First-principles data

compound  symmetry  case  method  r2SCAN BTE lattice thermal conductivity at 300 K, averaged over x, y and z [W/mK]  smallest eigenvalue of the κ_L tensor at 300 K (r2SCAN-BTE) [W/mK]  lattice thermal conductivity anisotropy ratio κ_max/κ_min at 300 K (BTE, r2SCAN)  mean fractional phonon linewidth at T = 300 K from r²SCAN Boltzmann transport calculations [%]  Wigner coherence term as a fraction of the total lattice thermal conductivity at 300 K (r2SCAN, Boltzmann transport) [%]  r2SCAN orientationally averaged lattice thermal conductivity κ_lat for 20 nm grains at 300 K [W/mK]
BeZnO₂  I4̄2d  temperature: 300, grain: 20  Boltzmann equation in r2SCAN  26.63  23.50  1.20  0.89  1.14  5.8